C-type yttrium oxide, Hf–Ca complex (Hf_Y–Ca_Y), charge +1, spin 1/2, on the Y site with 6 O at a mean 2.28 Å and the Y site with 6 O at a mean 2.28 Å, about C1 symmetry, nucleus: Y with 6 O at 2.17 to 2.53 Å, 2.53 Å from the atom with the most spin by HSE06 (remark: the isotropic part lacks core polarization) → principal ⁸⁹Y hyperfine value (smallest in size) 4.38 MHz, principal ⁸⁹Y hyperfine value (middle in size) 10.5 MHz, principal ⁸⁹Y hyperfine value (largest in size) 10.7 MHz